- Zn6S2TeSe3 (No. 1), uniaxial strain ε = +1.5% along [001]: DFT-r2SCAN static relative permittivity 9.6
- SrO2 (No. 63), +2% biaxial strain parallel to (001): DFT-r2SCAN static relative permittivity 6.7
- CaGa2S2Te2 (No. 5): DFT-r2SCAN static relative permittivity 10.9
- KBrF2 (No. 194), in the RbBrF2 lattice: DFT-PBEsol static relative permittivity 6.9
- Be4Zn3CdSe8 (No. 1): DFT-PBEsol static relative permittivity 9.2
- SrInGaSnO6 (No. 146): DFT-r2SCAN static relative permittivity 12.6
- Ca2LaTaO6 (No. 148), in the Sr2LaTaO6 lattice: DFT-r2SCAN static relative permittivity 34.3; vs expt.: unstrained Ca(La0.5Ta0.5)O3 (alloy, perovskite, P21/c): static permittivity 23 (ceramic, microwave frequency)
- CsIO3 (R3m): r²SCAN+D3(BJ)-ATM static relative permittivity 6.3